Ce1 P12 Ru4 [Im-3, #204], (211) surface plane, top layer a half-occupied layer of P, then P, P, P and Ru2P2, from the bulk band edges; r²SCAN; ionization energy: 5.20 eV
Mg1 Se4 Zn3 [P-43m, #215], (100) surface plane, top layer a half-occupied layer of Zn, then 2 Se, from the bulk band edges; r²SCAN; ionization energy: 5.88 eV